First-principles data

compound	system	theory	electronic DOS in a window of about ±0.2 eV centered on the Fermi energy [states/eV per atom]	average Fermi velocity [10⁵ m/s]	direction-averaged Drude plasma frequency [eV]	⟨ρλ⟩ (orientational average) [10⁻¹⁶ Ω m²]
rocksalt niobium monocarbide	under an applied pressure of 1.5 GPa	RPBE	0.375	7.966	7.413	7.209